First-principles data

Task: estimate the r²SCAN result for an In atom (bonded to 6 O at 2.04 to 2.48 Å) in low-density a-InGaZnO<sub>4</sub> model with ρ = 5.53 g·cm⁻³ (defect-free quenched configuration #5) (remark: such values missed their lab check, which had only other elements; a learned potential made the glass).
Answer: quadrupole coupling C_Q of ¹¹⁵In 199 MHz and field-gradient asymmetry η 0.87